Relaxed structures from a DFT study of Y on Sn's site in Zn2SnO4 (P4122)

They can include metastable forms and reference structures, such as a clean host or a free molecule. Learned potentials proposed many of the starting structures, and made any amorphous part.

A periodic cell (O64Sn15YZn32, net moment 1 μB), relaxed in HSE06 with forces of up to 0.14 eV/Å left:
112
Lattice="6.133 6.133 -8.6148 6.133 -6.133 -8.6148 -6.133 6.133 -8.6148" pbc="T T T"
Zn 4.765 6.136 -23.711
O 6.034 4.542 -23.601
O 4.526 3.2 -21.63
O 4.561 6.069 -21.597
Zn 6.124 4.752 -21.521
O 7.713 3.198 -21.444
O 2.938 4.549 -19.481
Sn 7.555 3.061 -19.387
O 6.206 4.565 -19.444
O 6.18 1.571 -19.346
O 9.043 1.582 -19.289
O 2.939 7.741 -19.286
Zn 4.599 4.572 -18.29
O 1.456 2.959 -17.365
O 7.713 0.069 -17.284
Y 3.104 1.382 -17.252
O 7.715 2.93 -17.327
O 1.573 6.204 -17.295
O 1.587 9.037 -17.318
O 10.693 0.107 -17.187
Zn 6.129 1.377 -17.216
Sn 9.179 1.448 -17.226
O 4.571 6.204 -17.18
Sn 3.078 7.551 -17.229
O 4.689 -0.049 -17.143
O 4.641 2.983 -17.119
Zn 1.544 4.564 -16.178
Zn 7.683 4.578 -16.155
Zn 1.527 10.529 -16.037
O -0.041 1.565 -15.156
O 9.35 1.587 -15.168
O 3.191 7.716 -15.171
Zn 4.764 0.012 -15.067
O 3.249 1.583 -15.053
O 6.084 1.581 -15.108
Sn -1.432 3.061 -15.074
Sn 4.695 3.065 -15.079
Zn -1.378 6.125 -15.088
Zn 4.75 6.125 -15.081
O -0.079 7.715 -15.129
Sn -1.469 9.192 -15.069
O 3.188 -1.603 -14.971
O 9.329 -1.578 -14.987
O -0.07 4.555 -15.025
O 3.198 4.551 -14.986
O 6.067 4.563 -15.022
Zn 1.591 1.555 -13.981
Zn 7.702 1.567 -13.992
Zn 1.548 7.68 -13.993
O 4.531 -2.937 -13.019
O 4.561 -0.083 -12.958
O -1.575 3.192 -13.015
O 4.582 3.231 -12.999
Zn 6.131 4.715 -12.957
O -1.567 6.052 -12.989
O 4.567 6.061 -12.974
O 7.697 -2.898 -12.853
Sn 3.065 -1.443 -12.907
Zn 6.138 -1.372 -12.935
Sn 9.198 -1.426 -12.926
O 1.571 -0.08 -12.866
O 7.718 -0.05 -12.864
Sn -3.048 4.682 -12.936
Zn 0.014 4.746 -12.932
Sn 3.076 4.696 -12.927
O 1.58 6.062 -12.87
O 1.597 3.209 -12.827
O 7.734 3.215 -12.815
Zn 4.591 1.562 -11.863
Zn -1.584 7.682 -11.87
Zn 4.531 7.691 -11.867
Zn -1.543 1.548 -11.839
O 2.921 -1.592 -10.855
O 2.947 4.55 -10.865
O -3.199 4.595 -10.852
O 6.176 -4.538 -10.751
Sn 7.558 -3.029 -10.789
O 6.189 -1.54 -10.845
Zn 1.389 -0.002 -10.766
Zn 7.51 0.026 -10.781
Sn 1.463 3.063 -10.772
Sn 7.593 3.1 -10.757
O 0.093 4.546 -10.846
O 6.252 4.626 -10.797
Zn 1.372 6.135 -10.768
O -3.311 7.677 -10.824
O 0.086 1.576 -10.719
O 2.945 1.583 -10.682
O 6.215 1.617 -10.72
Zn 4.575 -1.537 -9.705
Zn -1.498 4.54 -9.686
Zn 4.592 4.606 -9.687
Zn 6.063 -4.622 -8.683
O 1.584 0.076 -8.666
O 1.588 2.933 -8.711
O 4.564 0.083 -8.569
Zn 0.007 1.387 -8.616
Sn 3.07 1.449 -8.626
Zn 6.134 1.387 -8.622
O -4.776 6.031 -8.555
O 4.526 -3.185 -8.526
O -1.585 2.907 -8.52
O 4.55 2.946 -8.52
Zn 1.536 4.584 -7.537
O 3.197 1.581 -6.564
O -0.08 1.572 -6.516
Sn -1.446 3.06 -6.461
O 3.212 -1.596 -6.377
O -0.073 4.543 -6.389
Zn 1.547 1.587 -5.408
O 1.571 -0.092 -4.349
Zn 1.345 0.093 -2.37

A periodic cell (O64Sn15YZn32, net moment 1 μB), relaxed in DD-RSH-CAM with forces of up to 0.11 eV/Å left:
112
Lattice="6.133 6.133 -8.6148 6.133 -6.133 -8.6148 -6.133 6.133 -8.6148" pbc="T T T"
Zn 4.755 6.136 -23.709
O 4.518 3.199 -21.64
O 4.552 6.049 -21.592
Zn 6.123 4.74 -21.519
O 7.723 3.196 -21.433
O 2.935 4.536 -19.489
Sn 7.566 3.062 -19.386
O 6.226 4.561 -19.443
O 6.197 1.578 -19.345
O 9.043 1.59 -19.278
O 2.938 7.75 -19.277
Zn 4.61 4.588 -18.292
O 1.453 2.965 -17.382
O 7.724 0.084 -17.282
Y 3.124 1.425 -17.264
O 7.726 2.932 -17.338
O 1.578 6.221 -17.293
O 1.594 9.034 -17.323
O 10.687 0.126 -17.189
Zn 6.146 1.389 -17.208
Sn 9.18 1.457 -17.224
O 4.565 6.225 -17.182
Sn 3.075 7.561 -17.234
O 4.687 -0.022 -17.145
O 4.656 2.998 -17.106
Zn 1.535 4.571 -16.176
Zn 7.677 4.587 -16.154
Zn 1.522 10.485 -15.997
O -0.064 1.576 -15.157
O 9.349 1.593 -15.177
O 3.19 7.727 -15.185
Zn 4.759 0.01 -15.065
O 3.254 1.592 -15.063
O 6.073 1.585 -15.101
Sn -1.439 3.06 -15.074
Sn 4.697 3.065 -15.065
Zn -1.392 6.126 -15.089
Zn 4.738 6.124 -15.083
O -0.095 7.721 -15.128
Sn -1.48 9.192 -15.067
O 9.327 -1.584 -14.974
O 3.203 4.538 -14.975
O -0.09 4.552 -15.026
O 6.051 4.561 -15.018
O -0.118 10.663 -14.981
Zn 1.584 1.55 -13.986
Zn 7.698 1.558 -13.988
Zn 1.542 7.667 -13.99
O 4.522 -2.941 -13.028
O 4.559 -0.1 -12.958
O -1.584 3.192 -13.027
O 4.571 3.231 -13.005
Zn 6.13 4.707 -12.956
O -1.572 6.034 -12.991
O 4.556 6.044 -12.976
Sn 3.068 -1.452 -12.906
Zn 6.137 -1.387 -12.935
Sn 9.197 -1.443 -12.924
O 1.578 -0.097 -12.869
O 7.723 -0.072 -12.864
Sn -3.048 4.673 -12.937
Zn 0.014 4.731 -12.93
Sn 3.071 4.684 -12.925
O 1.584 6.042 -12.87
O 7.7 -2.902 -12.846
O 1.605 3.204 -12.819
O 7.74 3.214 -12.804
Zn 4.596 1.555 -11.861
Zn -1.576 7.676 -11.877
Zn 4.533 7.683 -11.869
Zn -1.539 1.543 -11.842
O 2.923 -1.598 -10.866
O 2.947 4.541 -10.874
O -3.205 4.589 -10.87
O 6.185 -4.537 -10.753
Sn 7.561 -3.034 -10.796
O 6.205 -1.547 -10.847
Zn 1.402 0 -10.769
Zn 7.524 0.023 -10.78
Sn 1.469 3.067 -10.776
Sn 7.6 3.104 -10.755
O 0.106 4.543 -10.841
O 6.268 4.62 -10.794
Zn 1.384 6.134 -10.768
O -3.316 7.684 -10.826
O 0.102 1.582 -10.723
O 2.943 1.594 -10.671
O 6.233 1.619 -10.723
Zn 4.58 -1.528 -9.706
Zn -1.498 4.554 -9.685
Zn 4.599 4.615 -9.688
Zn 6.043 -4.595 -8.689
O 1.588 0.094 -8.667
O 1.596 2.933 -8.725
O 4.559 0.101 -8.572
Zn 0.006 1.401 -8.62
Zn 6.133 1.398 -8.623
Sn 3.072 1.459 -8.626
O 4.51 -3.179 -8.516
O -1.595 2.911 -8.509
O 4.542 2.947 -8.509
O -4.757 6.033 -8.494
Zn 1.533 4.589 -7.538
O 3.197 1.59 -6.578
O -0.098 1.576 -6.52
Sn -1.451 3.06 -6.459
O 3.213 -1.606 -6.367
O -0.087 4.537 -6.391
O -2.941 4.513 -6.338
Zn 1.542 1.581 -5.42
O 1.577 -0.11 -4.374
Zn 1.346 0.097 -2.41
